Computed values

With GGA-PBE, we obtain for Si on the Ga site in β-GaNi (1 of 16 replaced) a mean density of states in a window of roughly ±0.4 eV centred on EF of 0.458 states/eV per atom.
With WC, we obtain for W2GeSi3 (space group Aem2) a mean density of states in a window of roughly ±0.4 eV centred on EF of 0.146 states/eV per atom.
With r²SCAN, we obtain for Te (space group Pm-3m) a mean density of states in a window of roughly ±0.4 eV centred on EF of 0.579 states/eV per atom.
With DFT-LDA, we obtain for As substituting for S (next to 3 Sn) in TiSnS2Te2 (space group P3m1) (1 in 8) (remark: doubtful) a mean density of states in a window of roughly ±0.4 eV centred on EF of 0.403 states/eV per atom.